- methylated amorphous SiO2 (a model of SiOCH), with 2.8 Si-CH3 and 1.4 OH per nm², reaction Mo(PhEt)2 → Mo(PhEt)* + PhEt (Mo(PhEt)2 = bis(ethylbenzene)molybdenum), 1.45 nm² cell, gas at 10 Pa: transition-state theory on optB88-vdW//r2SCAN+rVV10 (remark: r2SCAN+rVV10 missed its lab check on sticking probabilities; a higher saddle may lie on the way; a lower path may exist; an approximate top, which may be no true saddle; one patch of a glass that a learned potential made; the saddle covers only part of the step; the saddle may be that of another motion; the slab may have a lower form) Arrhenius activation energy at 250 °C, relative to the adsorbed state 2.24 eV, log10(k_rev/s⁻¹) at 250 °C 12.8, log10 of the reactive sticking probability at 250 °C -19.2